formula  symmetry  theory  result
Sc$_2$Ir$_3$Ga  #194  DFT-r2SCAN  average Bader volume per Sc atom 10.7 Å3; average Bader volume per Ir atom 21.6 Å3; average Bader volume per Ga atom 12.0 Å3
La$_2$IrAu$_3$Al$_4$  #115  DFT-r2SCAN  average Bader volume per La atom 21.7 Å3; average Bader volume per Ir atom 29.1 Å3; average Bader volume per Au atom 32.0 Å3; average Bader volume per Al atom 8.5 Å3